With HSE06 on r2SCAN geometries, we obtain for 4H-SiC:P (P63mc, [P] = 3.0×10²¹ cm⁻³, 6.25% of Si sites) (neutral dopants periodically arranged on quasi-cubic sites (4 C neighbors, symmetry 3m), undoped lattice constants from r2SCAN, SOC omitted) (remark: not checked against measurements; another form is close in energy, and other methods may prefer it) a dopant-induced VB edge shift (host-core reference) of -0.078 eV, a remaining spectral weight at the top of the valence band of 95 %, a percentage contribution of phosphorus to the valence band maximum (VBM) of 1.0 %, a change in CBM energy due to doping, with the host atom cores as reference of -0.179 eV, a CBM spectral weight of 99 % and a CBM weight on P of 8.3 %.

With rev-vdW-DF2, we obtain for CHC adsorbed on the Al/Sc-terminated (111) surface of Al₃Sc precovered with Al at 13.8 nm⁻² (surface cell area 1.16 nm²) a d(C_ads–Al_surf), shortest of 1.96 Å, a d(C_ads–Sc_surf), shortest of 2.33 Å, a C–C bond length in the adsorbate of 1.51 Å and a length of the C–H bond in the adsorbed state of 1.10 Å.

With HSE06 (partly with r2SCAN force constants) + T-matrix and Boltzmann transport, we obtain for H incorporated on the P sublattice in zinc-blende InP (RTA at 300 K, 1×10²⁰ cm⁻³ defects in the +2 charge state, H displaced from the lattice site on relaxation, without phonon–carrier scattering) (remark: the same calculation in r2SCAN missed its lab check on dopants that give free carriers; the defect's scattering is probably a little low) an upper cutoff frequency for 50% of the cumulative phonon thermal conductivity of 0.74 THz and a phonon mean-free-path threshold below which 50% of heat conduction occurs of 760 nm.

Calculations on cubic Zn₄Pd₁₃La₆ in Im-3m, No. 229 (structure optimized with r2SCAN) with PBEsol + Boltzmann transport with a constant mean free path (remark: the same calculation in r2SCAN missed its lab check) yield an ordinary R_H at 295 K (low-field limit, negative if electron-like) of 3.99 ×10⁻¹⁰ m³/C.